[r2SCAN] Pd2In3 (P-3m1): share of sunlight that a flat surface absorbs = 39 %, plasmonic quality −ε1/ε2 at 800 nm = 0.00, reflectance at 800 nm = 55 %, transmittance of daylight through a film 10 nm thick = 23 %
[r²SCAN+rVV10] Na5BaHg2 (P4/mmm): share of sunlight that a flat surface absorbs = 19 %, plasmonic quality −ε1/ε2 at 555 nm = 2.81, reflectance at 555 nm = 81 %, transmittance of daylight through a film 10 nm thick = 61 %, contrast of the reflectance between polarisations at 555 nm = 6 points, ratio of the second-greatest to the greatest of the three principal plasma energies = 1
[r2SCAN] cubic LuRh3C (Pm-3m): share of sunlight that a flat surface absorbs = 47 %, plasmonic quality −ε1/ε2 at 450 nm = 0.03, reflectance at 450 nm = 52 %, contrast of the reflectance between polarisations at 450 nm = 0 points
[r2SCAN] CaAuCd (Pnma): share of sunlight that a flat surface absorbs = 33 %, plasmonic quality −ε1/ε2 at 633 nm = 0.32, reflectance at 633 nm = 56 %, transmittance of daylight through a film 10 nm thick = 27 %
[r2SCAN] tetragonal LaPdSi3 (I4mm): share of sunlight that a flat surface absorbs = 42 %, plasmonic quality −ε1/ε2 at 300 nm = 0.35, reflectance at 300 nm = 54 %, transmittance of daylight through a film 10 nm thick = 19 %, contrast of the reflectance between polarisations at 300 nm = 7 points, ratio of the second-greatest to the greatest of the three principal plasma energies = 1
[r²SCAN+rVV10] rhombohedral antimony arsenide (R3m): share of sunlight that a flat surface absorbs = 36 %, plasmonic quality −ε1/ε2 at 633 nm = 0.00, reflectance at 633 nm = 63 %, transmittance of daylight through a film 10 nm thick = 10 %, contrast of the reflectance between polarisations at 633 nm = 11 points, mean ε2 of the transitions between bands from 800 to 2500 nm = 48.7
[r²SCAN+rVV10] tetragonal BaZnSb2 (I4/mmm): share of sunlight that a flat surface absorbs = 54 %, plasmonic quality −ε1/ε2 at 555 nm = 0.00, reflectance at 555 nm = 27 %, transmittance of daylight through a film 10 nm thick = 51 %, contrast of the reflectance between polarisations at 555 nm = 12 points
[r2SCAN] cubic PtBe (P213): share of sunlight that a flat surface absorbs = 38 %, plasmonic quality −ε1/ε2 at 633 nm = 0.32, reflectance at 633 nm = 63 %, transmittance of daylight through a film 10 nm thick = 21 %, contrast of the reflectance between polarisations at 633 nm = 0 points, ratio of the second-greatest to the greatest of the three principal plasma energies = 1
[r2SCAN] Li5Sn2 (R-3m): share of sunlight that a flat surface absorbs = 54 %, plasmonic quality −ε1/ε2 at 555 nm = 0.00, reflectance at 555 nm = 37 %, transmittance of daylight through a film 10 nm thick = 34 %, contrast of the reflectance between polarisations at 555 nm = 30 points, ratio of the second-greatest to the greatest of the three principal plasma energies = 1
[r2SCAN] Pd3Ga5Si (Imm2): share of sunlight that a flat surface absorbs = 26 %, plasmonic quality −ε1/ε2 at 633 nm = 1.01, reflectance at 633 nm = 69 %, transmittance of daylight through a film 10 nm thick = 34 %, contrast of the reflectance between polarisations at 633 nm = 5 points, mean ε2 of the transitions between bands from 800 to 2500 nm = 48.1
[r2SCAN] orthorhombic Zr3CTe (Cmcm): share of sunlight that a flat surface absorbs = 45 %, plasmonic quality −ε1/ε2 at 633 nm = 0.07, reflectance at 633 nm = 53 %, share of daylight that a film 10 nm thick passes = 31 %
[r²SCAN+rVV10] beta-zirconium monosilicide: share of sunlight that a flat surface absorbs = 45 %, plasmonic quality −ε1/ε2 at 633 nm = 0.00, reflectance at 633 nm = 50 %
[r2SCAN] tetragonal thorium diantimonide (P4/nmm): share of sunlight that a flat surface absorbs = 49 %, plasmonic quality −ε1/ε2 at 300 nm = 0.00, reflectance at 300 nm = 45 %, transmittance of daylight through a film 10 nm thick = 28 %, contrast of the reflectance between polarisations at 300 nm = 1 points
[r2SCAN] tetragonal BaZn2Sn2 (P4/nmm): share of sunlight that a flat surface absorbs = 42 %, plasmonic quality −ε1/ε2 at 532 nm = 0.00, reflectance at 532 nm = 57 %, transmittance of daylight through a film 10 nm thick = 18 %
[r2SCAN] LiMgCdIn (R-3m): share of sunlight that a flat surface absorbs = 22 %, plasmonic quality −ε1/ε2 at 250 nm = 3.87, reflectance at 250 nm = 83 %, transmittance of daylight through a film 10 nm thick = 13 %, contrast of the reflectance between polarisations at 250 nm = 7 points, ratio of the second-greatest to the greatest of the three principal plasma energies = 0.75
[r2SCAN] hexagonal CaMg5B4 (P-6m2): share of sunlight that a flat surface absorbs = 25 %, plasmonic quality −ε1/ε2 at 633 nm = 0.35, reflectance at 633 nm = 73 %, transmittance of daylight through a film 10 nm thick = 22 %, contrast of the reflectance between polarisations at 633 nm = 23 points